At the DFT (r2SCAN) level, monoclinic O5SeSn (C2/c, monoclinic) shows a bulk modulus K of 60 GPa.